When La-doped Σ3 (111)[1-10] symmetric tilt grain boundary of fcc Cu (one solute atom per 0.66 nm²) is calculated with r2SCAN (remark: not checked against measurements), the E_seg^FS (substitutional site in bulk Cu → most stable site on either fracture surface, negative = bound) is -3.30 eV.